Within DFT (r2SCAN), BaCu2Zn3 (P6/mmm) is found to have a Fermi-level density of states of 0.50 per eV per atom.
Within DFT (r2SCAN), Zr3Ni4Si4 (Immm) is found to have an average interband dielectric loss factor ε″ over the 800–2500 nm band of 33.